HSE06-D3(BJ)//r2SCAN+rVV10 predicts that the etch step (*Si)GeF3 + HF(g) → *SiH + GeF4(g) (HF breaking the last Ge-Si back bond) on (111) surface of silicon with every outermost atom terminated by a single hydrogen atom (simulation cell of 1.15 nm²) (remark: its k-points omit Γ, so the gap may be too wide) has a lowest unoccupied level of the slab (after the step, with any gaseous product gone, relative to vacuum) of -3.42 eV.